DFT results

DFT (PBEsol) predicts that the (001) surface plane of Pb<sub>2</sub>P<sub>2</sub>S<sub>7</sub> [No. 5] (slab thickness = 7.3 Å) has an electron affinity (EA) of 3.83 eV.

DFT (PBEsol) predicts that a neutral vacancy on the niobium sublattice (VNb) in NbTaN<sub>2</sub> [No. 187] (simulation box of 36 atoms) has a N(E) within ~0.4 eV of E<sub>F</sub> of 0.216 states/eV per atom.

DFT (LDA) gives Hg substituting for In (site 2 of 2) in In2ScGaO6 [R3] (1 in 8) (remark: doubtful: it includes the strain energy of another functional's geometry) a ΔE<sub>sub</sub> of 4.31 eV.

DFT (r2SCAN) predicts that the (100) surface plane of SnZrSr<sub>2</sub>O<sub>6</sub> [No. 127] (slab thickness = 8.7 Å) has an ionization potential (IP) of 6.21 eV.